First-principles data

surface reaction SiBrI* → SiI* + Br* over ZrSi2(021), Si-terminated, axes c < a < b by rev-vdW-DF2 => r(Br···Si) of the scissile bond in the transition structure 3.13 Å, rigid-slab imaginary frequency at the first-order saddle point, given as a positive number 25 cm^-1, net Bader charge of the adsorbate at the transition state -0.82 e, zero-point energy correction to the forward activation energy -0.01 eV
the reaction SiBr3I* → SiBr2I* + Br* on Si-terminated HfSi(210) (axes b < c < a) by rev-vdW-DF2 (remark: a lower path, on which other bonds change too, may exist; the barrier may be too low, as DFT didn't follow the whole path; it probably has a faster way to split) => r(Br···Si) of the scissile bond in the transition structure 3.04 Å, rigid-slab imaginary frequency at the first-order saddle point, given as a positive number 11 cm^-1, net Bader charge of the adsorbate at the transition state -1.06 e, zero-point energy correction to the forward activation energy 0.01 eV